DFT results

Task: estimate the DFT (r2SCAN) result for ordered Sr3.5Ca4.5Ni (P-6m2).
Answer: volume 43.6 Å³/atom

Q: What does DFT (r2SCAN) give for BaIrSi3 (I4mm)?
A: The volume is 19.4 Å³/atom.

Task: estimate the DFT (r2SCAN) result for Pr2S3F (P2/m).
Answer: formation energy -2.56 eV/atom

Q: What does DFT (PBE) give for Y2Ta7Ir3B8 (Pmmm)?
A: The volume is 13.0 Å³/atom.

Q: What does r²SCANh give for ZnCN2 (I-42d)?
A: The formation energy is 0.22 eV/atom.

Q: What does DFT (r2SCAN) give for LiNpO4 (C2/m) (non-spin-polarized)?
A: The calculated band gap is 1.26 eV.

Task: estimate the r²SCAN+rVV10 result for BeIF (P2_1/c).
Answer: volume 22.8 Å³/atom

Q: What does r²SCAN+D4 give for SiPH6I (Cmc2_1)?
A: The net magnetic moment is 0.00 μB/atom.

Q: What does r²SCAN+rVV10 give for HSi2O3Cl (R3)?
A: The calculated excess of a free layer's least direct gap over its band gap is 0.05 eV, the depth of a free layer's highest filled level below the vacuum's is 8.22 eV, the step in the vacuum level across a free layer is 0.89 eV, the calculated excess of a free layer's band gap over the crystal's is 0.56 eV and the net moment of a free layer is 0 μB per nm².

Q: What does DFT (PBE) give for TaOsB (P-62m)?
A: The shear modulus is 148 GPa and the Young's modulus is 384 GPa.

Q: What does DFT (PBE) give for Mn3Cu3GeAs2 (P-62m)?
A: The net magnetic moment is 0.00 μB/atom.

Task: estimate the DFT (PBE) result for Li7SnGe (Cmmm).
Answer: net magnetic moment 0.00 μB/atom